DFT results

AgVF6 (space group C2/m), (100) surface plane, 3.9 Å film | HSEsol+SOC | calculated smallest direct gap 2.239 eV
In2GaAl2Sb5 (space group I-4m2) | HSE06 | calculated smallest direct gap 1.001 eV
AgIn2AsSe2 (space group I-4m2), (100) surface plane, 6.4 Å film | HISS+SOC (remark: doubtful: the run may have ended in a false, metastable or unconverged electronic or spin state) | calculated smallest direct gap 0.147 eV
Mo3S2Se3Te (space group Cm), nanosheet, 2 layers | rev-vdW-DF2 | calculated smallest direct gap 0.769 eV